DFT results

Crystal, System, Method, Remark, Result
Al/Sc-terminated Al3Sc(111) with C in a subsurface interstitial position, "1.1 C atoms/nm², lowest-energy site 2.15–4.3 Å below the surface", RPBE on rescaled rev-vdW-DF2 geometries, "the same calculation in rev-vdW-DF2 missed its lab check on pure metals; run without spin, though it may be magnetic", "absorption energy (C taken from gaseous CH4 minus 2 H2, negative if exothermic) 2.10 eV; energy relative to C on the surface -0.13 eV"
interstitial H in the Cu(111) subsurface, "2.0 H atoms/nm², lowest-energy site 2.15–4.3 Å below the surface", r2SCAN+rVV10 on rescaled rev-vdW-DF2 geometries, the same calculation in rev-vdW-DF2 missed its lab check on pure metals, "absorption energy (H taken from gaseous ½ H2, negative if exothermic) 0.45 eV; energy relative to H on the surface 0.80 eV"